At the r2SCAN+rVV10 level, ZrSnTe4 (Cmc21) (at 1.5 GPa) shows a volume of 30.5 Å³/atom.
According to EAM (force field), Ti4Al3 (P6/mmm) (-1% uniaxial strain along [11-20]) has a volume of 16.7 Å³/atom.
At the PET-OMat-S (machine-learned potential) level, NbWRuNi5 (Pmm2) (-1% biaxial strain in the (001) plane) shows a volume of 12.5 Å³/atom.
At the HSE06+D3 level, C$_6$H$_6$TlIO$_2$ (P-1) (lattice fixed to that of C$_6$H$_6$AlIO$_2$) shows a mean electron effective mass of 0.92 m_e.
At the LDA level, SnAu$_2$Ga$_5$Sb (Imm2) (remark: doubtful: it includes the strain energy of another functional's geometry) shows a formation energy of -0.03 eV/atom.
At the r2SCAN level, BaSr2MgTe4 (P2/m) shows a hole mass (harmonic mean over directions) of 0.377 m_e, a shear modulus (Hill average) of 19.57 GPa, a Young's modulus (Hill average) of 49.68 GPa, a Poisson's ratio (Hill average) of 0.269 and a longitudinal speed of sound in a polycrystal of 3.595 km/s.
According to HSE06+D3(BJ), C$_6$H$_{16}$O$_4$P$_2$ (P-1) has a calculated smallest direct gap of 5.465 eV.
According to PBEsol, HgCd$_5$Se$_4$Te$_2$ (P3m1) (remark: without LO-TO splitting) has a highest zone-center phonon frequency of 191 cm-1.
At the PBEsol level, VBaH$_6$ (R-3) shows a net magnetic moment of 0.13 μB/atom.
At the r2SCAN+rVV10 level, SiSb$_4$Te$_7$ (P-3m1) (under biaxial strain of +2.4% in the (0001) plane) shows a volume of 32.1 Å³/atom.
At the PBEsol level, TaRbO$_3$ (Pm-3m) shows a calculated band gap of 2.00 eV.
According to HSE06, In$_2$Cu$_2$Se$_2$TeS (P1) has a calculated band gap of 0.87 eV.
According to PBEsol, Ga$_3$B$_5$N$_6$Sb$_2$ (Pm) (under 2.5 GPa pressure) has a volume of 12.0 Å³/atom.
At the PET-MAD-S 1.6 (machine-learned potential) level, Lu5CuSe6S2 (R3m) shows a formation energy of -1.87 eV/atom.
According to PBE0, GaSc$_3$Se$_3$S$_3$ (R3) (lattice fixed to that of Sc$_3$InSe$_3$S$_3$) has a calculated smallest direct gap of 2.897 eV.
According to HSE06, SnAl$_2$ZnN$_4$ (Cm) has an energy relative to the Pm order with 46% unlike pairs of -25.46 meV/atom.
According to Stillinger-Weber (force field), Zn6Hg2S6TeSe (Imm2) (-0.8% biaxial strain in the (001) plane) has a volume of 22.4 Å³/atom.
According to PET-OMAD-S (machine-learned potential), KMgBiI6 (P312) (+1.5% biaxial strain in the (0001) plane) has an energy relative to the unstrained cell of 1.476 meV/atom and a mean in-plane stress, positive in tension of 0.397 GPa.
According to LDA, PtGe$_3$Ni$_2$Si$_3$ (Amm2) (under 12 GPa pressure) (remark: doubtful) has a density of states within about 0.2 eV of the Fermi level of 0.368 states/eV per atom.
At the MACE-MPA-0 (machine-learned potential) level, BaSe2S (P-421m) shows a shear modulus (Hill average) of 9.16 GPa, a Young's modulus (Hill average) of 24.89 GPa, an elastic constant C11 of 34.56 GPa, an elastic constant C12 of 30.18 GPa, an elastic constant C13 of 21.35 GPa and an elastic constant C33 of 49.28 GPa.
According to HSE06, WC-type ZrTe (uniaxial strain ∥ [11-20]: -1.2%) has a density of states within about 0.2 eV of the Fermi level of 0.094 states/eV per atom.
According to PBEsol, Ta$_2$FeBa$_3$O$_9$ (P-3m1) has an elastic constant C13 of 95.91 GPa, an elastic constant C33 of 276.8 GPa, an elastic constant C44 of 70.88 GPa, a largest spin moment on one atom of 3.558 μB, a Poisson's ratio (Hill average) of 0.284 and a longitudinal speed of sound in a polycrystal of 5.698 km/s.
According to HSE06+BSE, V$_2$SnSrO$_8$ (P-3m1) has a binding energy of the lowest direct exciton of 2.077 eV, an energy of the lowest bright exciton of 3.439 eV and a refractive index at 589 nm with excitons of 1.929.
According to r2SCAN+rVV10, AlCu$_6$Ti$_5$ (Immm) has a formation energy of -0.16 eV/atom.